According to r²SCAN+rVV10//rev-vdW-DF2, the reaction Al(CH3)3(g) + CoCl2(g) → CoAl(s) + 1/2 C2H6(g) + 2 CH3Cl(g) (remark: this method missed its lab check, putting depositions too far uphill) has an electronic reaction energy of -1.87 eV, a reaction free energy with each gas at 1 bar (200 °C) of -1.53 eV, a reaction free energy with each gas at 1 bar (300 °C) of -1.48 eV and a reaction free energy with each gas at 1 bar (400 °C) of -1.43 eV.
According to rev-vdW-DF2, the reaction Ru(EtCp)2(g) + 5/2 CH3OH(g) → Ru(s) + 7 C2H4(g) + 5/2 CO(g) (remark: this method missed its lab check, putting depositions too far uphill) has an electronic reaction energy of 6.31 eV, a reaction free energy with each gas at 1 bar (200 °C) of 0.93 eV, a reaction free energy with each gas at 1 bar (300 °C) of -0.06 eV and a reaction free energy with each gas at 1 bar (400 °C) of -1.04 eV.
At the optB88-vdW//rev-vdW-DF2 level, the reaction 2 TiI4(g) + SiCl4(g) + 4 H2(g) → TiSi(s) + TiCl4(g) + 8 HI(g) (remark: this method missed its lab check, putting depositions too far uphill) shows an electronic reaction energy of 6.09 eV, a reaction free energy with each gas at 1 bar (200 °C) of 4.38 eV, a reaction free energy with each gas at 1 bar (300 °C) of 4.07 eV and a reaction free energy with each gas at 1 bar (400 °C) of 3.77 eV.
At the RPBE//rev-vdW-DF2 level, the net reaction MoCl4(gas) + 4 Al(CH3)3(gas) → Mo(solid) + 4 Al(CH3)2Cl(gas) + 2 C2H6(gas) (remark: this method missed its lab check, putting depositions too far uphill) shows an electronic reaction energy of -5.08 eV, a reaction free energy with each gas at 1 bar (200 °C) of -5.15 eV, a reaction free energy with each gas at 1 bar (300 °C) of -5.20 eV and a reaction free energy with each gas at 1 bar (400 °C) of -5.24 eV.
At the optB88-vdW//rev-vdW-DF2 level, the reaction 2 Ru(s) + B2H6(g) → 2 RuB(s) + 3 H2(g) (remark: not checked against measurements) shows an electronic reaction energy of -1.14 eV, a reaction free energy with each gas at 1 bar (200 °C) of -2.46 eV, a reaction free energy with each gas at 1 bar (300 °C) of -2.66 eV and a reaction free energy with each gas at 1 bar (400 °C) of -2.87 eV.
According to rev-vdW-DF2, the reaction IrF6(g) + (CH3)3CNH2(g) → Ir(s) + CH3CCH(g) + HCN(g) + 6 HF(g) (remark: this method missed its lab check, putting depositions too far uphill) has an electronic reaction energy of -0.54 eV, a reaction free energy with each gas at 1 bar (200 °C) of -5.24 eV, a reaction free energy with each gas at 1 bar (300 °C) of -6.13 eV and a reaction free energy with each gas at 1 bar (400 °C) of -7.02 eV.
At the r²SCAN+rVV10//rev-vdW-DF2 level, the reaction 3 RuSi(s) + Ru(acac)2(CO)2(g) → 3 SiO2(s) + 4 Ru(s) + 17/2 C(s) + 7/2 CH4(g) (acac: acetylacetonate) (remark: this method missed its lab check, putting depositions too far uphill) shows an electronic reaction energy of -14.94 eV, a reaction free energy with each gas at 1 bar (200 °C) of -15.63 eV, a reaction free energy with each gas at 1 bar (300 °C) of -15.73 eV and a reaction free energy with each gas at 1 bar (400 °C) of -15.82 eV.
At the RPBE//rev-vdW-DF2 level, the reaction 2 RuH2(PF3)4(g) + 3 SiHCl3(g) + H2(g) → Ru2Si3(s) + 8 PF3(g) + 9 HCl(g) (remark: this method missed its lab check, putting depositions too far uphill) shows an electronic reaction energy of 6.76 eV, a reaction free energy with each gas at 1 bar (200 °C) of -1.54 eV, a reaction free energy with each gas at 1 bar (300 °C) of -3.14 eV and a reaction free energy with each gas at 1 bar (400 °C) of -4.71 eV.
At the r²SCAN+rVV10//rev-vdW-DF2 level, the reaction Ti(CH3CH(CH3)O)4(g) + 3 AlH3(N(CH3)3)(g) → Al3Ti(s) + 3 N(CH3)3(g) + 4 CH3C(CH3)O(g) + 13/2 H2(g) (remark: this method missed its lab check, putting depositions too far uphill) shows an electronic reaction energy of 6.18 eV, a reaction free energy with each gas at 1 bar (200 °C) of -0.91 eV, a reaction free energy with each gas at 1 bar (300 °C) of -2.20 eV and a reaction free energy with each gas at 1 bar (400 °C) of -3.50 eV.
According to RPBE//rev-vdW-DF2, the reaction Rh(acac)3(g) + 1/2 (CH3)3CNH2(g) → Rh(s) + 3 Hacac(g) + 1/2 CH3CCH(g) + 1/2 HCN(g) (Hacac: acetylacetone (enol), acac: acetylacetonate) (remark: this method missed its lab check, putting depositions too far uphill) has an electronic reaction energy of 1.11 eV, a reaction free energy with each gas at 1 bar (200 °C) of -1.35 eV, a reaction free energy with each gas at 1 bar (300 °C) of -1.80 eV and a reaction free energy with each gas at 1 bar (400 °C) of -2.25 eV.
According to RPBE//rev-vdW-DF2, the reaction Sc(N(CH3)2)3(g) + 3 Al(CH3)3(g) + 3 H2(g) → Al3Sc(s) + 3 HCN(g) + 12 CH4(g) (remark: this method missed its lab check, putting depositions too far uphill) has an electronic reaction energy of -4.39 eV, a reaction free energy with each gas at 1 bar (200 °C) of -8.60 eV, a reaction free energy with each gas at 1 bar (300 °C) of -9.48 eV and a reaction free energy with each gas at 1 bar (400 °C) of -10.33 eV.
According to rev-vdW-DF2, the reaction Ni(PF3)4(g) + 2 SiH3N(CH3)2(g) → NiSi2(s) + 4 PF3(g) + 2 CH3NCH2(g) + 4 H2(g) (remark: this method missed its lab check, putting depositions too far uphill) has an electronic reaction energy of 3.44 eV, a reaction free energy with each gas at 1 bar (200 °C) of -1.80 eV, a reaction free energy with each gas at 1 bar (300 °C) of -2.74 eV and a reaction free energy with each gas at 1 bar (400 °C) of -3.68 eV.
According to optB88-vdW//rev-vdW-DF2, the reaction Ta(CH3)3Cl2(g) + 5 AlI3(g) → Ta(s) + 3 Al(CH3)I2(g) + 2 AlClI2(g) + 5/2 I2(g) (remark: this method missed its lab check, putting depositions too far uphill) has an electronic reaction energy of 3.40 eV, a reaction free energy with each gas at 1 bar (200 °C) of 2.25 eV, a reaction free energy with each gas at 1 bar (300 °C) of 2.02 eV and a reaction free energy with each gas at 1 bar (400 °C) of 1.79 eV.
At the RPBE//rev-vdW-DF2 level, the reaction 8 AlH3(N(CH3)3)(g) + RuCl2(CO)3(g) → RuAl6(s) + 2 AlCl(g) + 8 N(CH3)3(g) + 3 CO(g) + 12 H2(g) (remark: this method missed its lab check, putting depositions too far uphill) shows an electronic reaction energy of -1.13 eV, a reaction free energy with each gas at 1 bar (200 °C) of -11.38 eV, a reaction free energy with each gas at 1 bar (300 °C) of -13.35 eV and a reaction free energy with each gas at 1 bar (400 °C) of -15.33 eV.
According to r²SCAN+rVV10//rev-vdW-DF2, the reaction 2 MoOCl4(g) + 7/2 SiH3N(CH3)2(g) → MoSi2(s) + MoO2Cl2(g) + 3/2 SiCl4(g) + 7/2 CH3NCH2(g) + 7 H2(g) (remark: this method missed its lab check, putting depositions too far uphill) has an electronic reaction energy of -0.04 eV, a reaction free energy with each gas at 1 bar (200 °C) of -5.10 eV, a reaction free energy with each gas at 1 bar (300 °C) of -5.98 eV and a reaction free energy with each gas at 1 bar (400 °C) of -6.87 eV.
At the RPBE//rev-vdW-DF2 level, the reaction Ru(acac)2(CO)2(g) + AlCl3(g) + 5/2 H2(g) → RuAl(s) + 2 CH3CCC(CH3)O(g) + 2 CO(g) + 3 HCl(g) + 2 H2O(g) (acac: acetylacetonate) (remark: this method missed its lab check, putting depositions too far uphill) shows an electronic reaction energy of 6.37 eV, a reaction free energy with each gas at 1 bar (200 °C) of 2.33 eV, a reaction free energy with each gas at 1 bar (300 °C) of 1.52 eV and a reaction free energy with each gas at 1 bar (400 °C) of 0.72 eV.